{"compound": "YScAlN3", "space_group": "Imm2, no. 44", "method": "r2SCAN meta-GGA", "calculated direct band gap [eV]": 1.555}